r²SCAN+rVV10 run on a free-standing (110) film of 2 cation layers cut from non-polar orthorhombic (Pbcn) Hf0.5Zr0.5O2, indexed on a 5.0 × 5.7 × 5.2 Å cell, Hf and Zr in alternate planes, bare (remark: not checked against measurements) finished: energy of the crystal that it was cut from relative to the bulk monoclinic (P21/c) phase = 131.8 meV per cation